Calculated properties

1. TaNi5Zn4 (P4/mmm, no. 123): r2SCAN ħω_p 5.04 eV, vF,rms 5.34 ×10⁵ m/s, bulk resistivity × electron mean free path 11.0 ×10⁻¹⁶ Ω m², minimum plasma frequency 4.88 eV, Drude plasma energy (maximum over directions) 5.36 eV, product of bulk resistivity and mean free path (ρ0λ) along the optimal axis 10.9 ×10⁻¹⁶ Ω m²
2. Ti3Co2Au (P4/mmm, no. 123): r2SCAN ħω_p 4.11 eV, vF,rms 3.61 ×10⁵ m/s, bulk resistivity × electron mean free path 11.4 ×10⁻¹⁶ Ω m², minimum plasma frequency 3.36 eV, Drude plasma energy (maximum over directions) 4.44 eV, product of bulk resistivity and mean free path (ρ0λ) along the optimal axis 9.76 ×10⁻¹⁶ Ω m²
3. CaHfNi10 (Pmmm): r2SCAN ħω_p 3.93 eV, vF,rms 3.19 ×10⁵ m/s, bulk resistivity × electron mean free path 11.6 ×10⁻¹⁶ Ω m², minimum plasma frequency 3.38 eV, Drude plasma energy (maximum over directions) 4.41 eV, product of bulk resistivity and mean free path (ρ0λ) along the optimal axis 9.00 ×10⁻¹⁶ Ω m²
4. Co4Al13 (C2/m, no. 12): r2SCAN ħω_p 3.24 eV, vF,rms 5.07 ×10⁵ m/s, bulk resistivity × electron mean free path 25.3 ×10⁻¹⁶ Ω m², minimum plasma frequency 2.81 eV, Drude plasma energy (maximum over directions) 3.71 eV, product of bulk resistivity and mean free path (ρ0λ) along the optimal axis 19.9 ×10⁻¹⁶ Ω m²
5. Sr2Rh3As2 (C2/m, no. 12): r2SCAN ħω_p 3.11 eV, vF,rms 4.03 ×10⁵ m/s, bulk resistivity × electron mean free path 23.0 ×10⁻¹⁶ Ω m², minimum plasma frequency 0.86 eV, Drude plasma energy (maximum over directions) 4.06 eV, product of bulk resistivity and mean free path (ρ0λ) along the optimal axis 12.7 ×10⁻¹⁶ Ω m²
6. Sr2Ir3Zn2 (C2/m, no. 12): r2SCAN ħω_p 2.54 eV, vF,rms 4.15 ×10⁵ m/s, bulk resistivity × electron mean free path 32.7 ×10⁻¹⁶ Ω m², minimum plasma frequency 1.76 eV, Drude plasma energy (maximum over directions) 3.29 eV, product of bulk resistivity and mean free path (ρ0λ) along the optimal axis 20.5 ×10⁻¹⁶ Ω m²
7. Ca2ScHfBi4 (P2/m, no. 10): r2SCAN+rVV10 ħω_p 2.95 eV, vF,rms 6.28 ×10⁵ m/s, bulk resistivity × electron mean free path 37.6 ×10⁻¹⁶ Ω m², minimum plasma frequency 2.26 eV, Drude plasma energy (maximum over directions) 3.25 eV, product of bulk resistivity and mean free path (ρ0λ) along the optimal axis 30.2 ×10⁻¹⁶ Ω m²
8. Ir3Te2Se4 (C2/m, no. 12): r2SCAN ħω_p 1.72 eV, vF,rms 3.01 ×10⁵ m/s, bulk resistivity × electron mean free path 55.1 ×10⁻¹⁶ Ω m², minimum plasma frequency 1.13 eV, Drude plasma energy (maximum over directions) 2.20 eV, product of bulk resistivity and mean free path (ρ0λ) along the optimal axis 36.8 ×10⁻¹⁶ Ω m²
9. Cr3Co5 (Cmmm): r2SCAN ħω_p 2.94 eV, vF,rms 2.56 ×10⁵ m/s, bulk resistivity × electron mean free path 18.4 ×10⁻¹⁶ Ω m², minimum plasma frequency 2.58 eV, Drude plasma energy (maximum over directions) 3.28 eV, product of bulk resistivity and mean free path (ρ0λ) along the optimal axis 14.8 ×10⁻¹⁶ Ω m²
10. Y3Rh4Si4 (Immm): r2SCAN ħω_p 3.27 eV, vF,rms 3.97 ×10⁵ m/s, bulk resistivity × electron mean free path 19.2 ×10⁻¹⁶ Ω m², minimum plasma frequency 2.30 eV, Drude plasma energy (maximum over directions) 3.77 eV, product of bulk resistivity and mean free path (ρ0λ) along the optimal axis 13.8 ×10⁻¹⁶ Ω m²
11. B2 TbMg: r2SCAN ħω_p 3.86 eV, vF,rms 3.39 ×10⁵ m/s, bulk resistivity × electron mean free path 12.0 ×10⁻¹⁶ Ω m²
12. AgV4Te8 (F-43m, no. 216): r2SCAN+rVV10 ħω_p 1.90 eV, vF,rms 3.98 ×10⁵ m/s, bulk resistivity × electron mean free path 60.8 ×10⁻¹⁶ Ω m², spin polarisation of the current -98 %